Calculated properties

Formula	Symmetry	Case	expt.	Functional	Remark	Result
SrMgYWO6	Cm	-	-	vdW-DF-C09	-	volume 12.9 Å³/atom
tetragonal ordered Ba0.5Sr0.5ZrO3	No. 121	-	-	G0W0+BSE	-	lowest direct exciton binding energy 0.498 eV; refractive index at λ = 589 nm from the Bethe–Salpeter equation 2.192
triclinic ordered Zn0.5Cd0.5SnP1.5As0.5	No. 1	-	-	MACE-MPA-0 (machine-learned potential)	-	ΔEf -0.15 eV/atom
hexagonal NaLuO2	No. 194	uniaxial strain ∥ [1-100]: -1%	-	HSE06+BSE	-	refractive index at λ = 589 nm from the Bethe–Salpeter equation 1.990
trigonal Sc2CH2	No. 164	(0001) biaxial strain, ε = -0.5%	-	PBEsol	-	volume 10.4 Å³/atom
Ga2Al2N3As	Pmm2	-	-	r2SCAN+SOC	doubtful: it includes the strain energy of another functional's geometry	ΔEf -0.72 eV/atom
trigonal VInAsF6	No. 143	constrained to the VInSbF6 lattice	-	r2SCAN	-	largest local magnetic moment (spin contribution) 2.343 Bohr magnetons
cubic Cs2LiIrCl6	No. 225	-	-	r2SCAN	-	θD from the mean sound velocity 184.0 K
cubic perovskite CsMgCl3	Pm-3m	at 4 GPa	-	PBEsol	-	low-frequency dielectric constant 6.9
rhombohedral KHCl2	No. 166	-	-	HSE06+BSE	-	lowest direct exciton binding energy 1.458 eV; first bright exciton energy EX 5.242 eV; refractive index at λ = 589 nm from the Bethe–Salpeter equation 1.654
BaMgIn3	I-4m2	-1% biaxial strain in the (001) plane	-	HSE06	-	volume 29.2 Å³/atom
B2 AuZn	Pm-3m	-	formation enthalpy -46.1 kJ/mol (298 K)	OFR2	-	ΔEf -0.20 eV/atom
hexagonal YHfCu4Al2	No. 187	-	-	PBEsol	-	density of states within about 0.2 eV of the Fermi energy 0.369 states/eV per atom; G_Hill 61.24 GPa; polycrystalline Young's modulus (Hill) 156.6 GPa; C11 215.8 GPa; C12 81.42 GPa; C13 72.31 GPa
rhombohedral CoNi3	No. 166	(0001) biaxial strain, ε = +1.6%	-	EAM (force field)	without LO-TO splitting	ω_max(Γ) 307 cm⁻¹
rhombohedral ordered Cd0.5Hg0.5S	No. 160	P = 6 GPa	-	PBEsol	-	volume 23.1 Å³/atom
rhombohedral IrAlF6	No. 148	-	-	HSE06	-	lowest optical-branch frequency at the BZ center (negative for an imaginary mode) 141.9 cm⁻¹
monoclinic MgZn3Hg2O6	No. 6	-	-	HSE06	-	mean Zn–neighbor distance (6 nearest neighbors) 2.144 Å; mean Mg–neighbor distance (6 nearest neighbors) 2.125 Å
cubic RuNiMgGa	No. 216	constrained to the RuNiZnGa lattice	-	HISS	-	net magnetization 0.02 μB per atom
rhombohedral Sn2CGe	No. 160	-	-	PET-OMAD-S (machine-learned potential)	-	C44 21.70 GPa; Hill-averaged Poisson ratio 0.334; HV (empirical estimate) 4.189 GPa; longitudinal sound velocity vl (polycrystalline) 4.231 km s⁻¹; polycrystalline shear wave velocity 2.114 km s⁻¹; θD from the mean sound velocity 253.8 K
cubic Mg2HfO4	No. 227	P = 12 GPa	-	PBEsol	-	volume 10.6 Å³/atom
monoclinic GaGe3C3N	No. 6	-	-	r2SCAN	-	low-frequency dielectric constant 10.7
tetragonal Ag2ZnGeS4	No. 121	-	-	PET-OMat-S (machine-learned potential)	-	lowest optical-branch frequency at the BZ center (negative for an imaginary mode) 48.92 cm⁻¹
triclinic BeCdGeS3O	No. 1	(010) biaxial strain, ε = +2%	-	PBEsol	-	E(ε) − E(0) 4.771 meV atom⁻¹; average in-plane stress (σxx + σyy)/2 (tensile > 0) 2.044 GPa
trigonal In2GaPSb2	No. 156	-	-	r2SCAN	-	ΔEf -0.24 eV/atom
MgHgZn2S4	R3m	+1.2% biaxial strain in the (0001) plane	-	HSE06	-	out-of-plane strain ε⊥ for the (0001) orientation -0.853 %
SiGe	P-6m2	-	Si0.5Ge0.5 (alloy, amorphous): optical gap 1.43 eV (film, hydrogenated a-Si,Ge:H, about 50 at.% Ge, magnetron sputtered, Tauc plot)	r2SCANh	-	calculated band-gap energy 0.99 eV
orthorhombic SiH3Br	No. 36	P = 4 GPa	-	TASK	-	calculated band-gap energy 5.93 eV
orthorhombic ZrSi2C3	No. 44	-	-	PET-OMAD-S (machine-learned potential)	without LO-TO splitting	ω_max(Γ) 801 cm⁻¹
RhAsSe	P213	-0.75% biaxial strain in the (111) plane	-	MN12-SX	-	calculated band-gap energy 1.85 eV
rhombohedral ZnSiS3	No. 148	-	-	optPBE-vdW	-	volume 19.0 Å³/atom
CsI3	R-3m	-	-	r2SCAN	-	ε∞ (isotropic average) 4.054; static refractive index n(0) averaged over directions 2.014
Zr2CN	Pnnm	-	-	GAM	-	density of states within about 0.2 eV of the Fermi energy 0.422 states/eV per atom